When NaSrLaBr6 in P3, No. 143 is calculated with DFT (r2SCAN) (remark: doubtful), the hole eff. mass (directional harmonic avg.) is 2.138 m_e.
We ran DFT (PBEsol) on NbMo4 in R-3m and found that its cell volume per atom is 15.7 Å³ per atom.
We ran DFT (LDA) on wurtzite cadmium telluride in P63mc, No. 186 (+0.5% uniaxial deformation along [0001]) and found that its strain energy is 0.037 meV/atom and its applied uniaxial stress (σ > 0 for tension) is 0.298 GPa.
When Al8N5P3 in P3m1, No. 156 (lattice fixed to that of Ga8N5P3) is calculated with HISS (remark: doubtful), the theoretical energy band gap is 0.33 eV.
When aluminum telluride in P3m1, No. 156 is calculated with r2SCAN+D3(BJ), the volumetric mass density is 4.891 g/cm3, the average nearest-neighbor distance is 2.648 Å, the a-axis lattice constant is 4.085 Å, the c lattice constant is 10.26 Å and the Te-site bond distance averaged over the first neighbor shell is 2.675 Å. In the lab, Al2Te3 (defect wurtzite) shows a density of 4.5 g/cm³.
We ran HSE12s on MgScInAl in Pmmm, No. 47 and found that its transverse elastic wave velocity in the polycrystal is 3.542 km/s and its Debye temperature from elastic constants is 426.1 K.
We ran DFT (LDA) on Ca2PCl in R-3m and found that its C13 is 26.50 GPa, its C33 is 61.66 GPa, its C44 is 27.13 GPa, its Voigt-Reuss-Hill Poisson ratio ν_VRH is 0.242, its aggregate compressional wave velocity VP is 5.555 km/s and its transverse elastic wave velocity in the polycrystal is 3.239 km/s.
We ran DFT (PBEsol) on BaMg2S3 in Immm, No. 71 and found that its transverse elastic wave velocity in the polycrystal is 3.062 km/s and its Debye temperature from elastic constants is 359.1 K.
We ran DFT (r2SCAN) on GaSi5 in P-6m2 and found that its formation energy is 0.63 eV atom⁻¹.
We ran SevenNet-0 (machine-learned potential) on ScSbF6 in C2/m, No. 12 and found that its min. optical phonon freq. at Γ (imag. as negative) is -28.30 1/cm.
We ran DFT (r2SCAN) on ordered BaYAgSTe0.5Se1.5 in Cm, No. 8 and found that its formation energy is -1.81 eV atom⁻¹.
When LaNi2 in Fd-3m, No. 227 (lattice fixed to that of LaRh2) is calculated with hybrid DFT (HSE06) (remark: doubtful: the cells may be in different spin or electronic states, so their differences needn't come from the stated change), the DOS within ~0.2 eV of EF is 0.599 states/eV per atom.
When Fe5Ge in C2/m, No. 12 is calculated with PBEsol+DMFT, the maximum dynamically screened moment of a d shell in the paramagnetic state is 2.262 μ_B and the largest instantaneous d-shell magnetic moment is 2.565 μ_B.
We ran DFT (LDA) on Pt7Ni in Fm-3m, No. 225 (+2% equibiaxial strain in (001)) and found that its DOS within ~0.2 eV of EF is 1.796 states/eV per atom, its spin polarisation near the Fermi level is -22.91 % and its maximum site-projected spin moment is 0.821 μ_B.
When YMn2Ga2C in P4/mmm, No. 123 (-1% uniaxial deformation along [100]) is calculated with HISS, the net magnetic moment μ is 1.02 μB per atom.
We ran PET-OMAD-S+D3(BJ) (machine-learned potential) on LiBeBi in P63mc, No. 186 and found that its incompressibility is 57 GPa.